formula  space group  case  method  remark  highest zone-center phonon frequency [cm-1]
AgGe₂PdY  I4̄m2  -  MACE-MPA-0 (machine-learned potential)  without LO-TO splitting  246
C40 Si₂V  -  (112̄0) biaxial strain, ε = +2%  PBEsol  without LO-TO splitting  398
ordered In₀.₇₅Al₀.₂₅P₀.₅Sb₀.₅  Cmm2  -  PBEsol  without LO-TO splitting  365
α-OPb  P4/nmm  uniaxial strain ε = +0.8% along [100]  rVV10  without LO-TO splitting  387
ZrCo2BSi  I4mm  -  PBEsol  without LO-TO splitting  545
Ta2CrTiMn2  C2/m  -  PBEsol  without LO-TO splitting  419
ordered BeCd₀.₅Zn₁.₅Te₃  P3m1  +4.5% shear deformation between [11̄00] and [112̄0]  r2SCAN  without LO-TO splitting  481
BaGeRhSi₂  I4mm  -  HSEsol  without LO-TO splitting  322
Ba₂CrO₆Sb  Fm3̄m  -  r2SCAN  without LO-TO splitting  743
ZrNiSi  I4/mmm  -  PBEsol  without LO-TO splitting  387
Pt2Al  I4/mmm  -  PBEsol  without LO-TO splitting  352
CdS₂Sn  R3̄m  fixed PbSnS₂ cell  r2SCAN  without LO-TO splitting  210
B₂C₈HgN₈  P3̄m1  -  rVV10  without LO-TO splitting  2264
ordered Sn₀.₂₅Ge₀.₇₅O  P1  -  r2SCAN+rVV10  without LO-TO splitting  596
AgMgRuZr  P4mm  -  PBEsol  without LO-TO splitting  286
Co₂CrS₄  P4̄2m  -  r2SCAN+rVV10  doubtful; without LO-TO splitting  495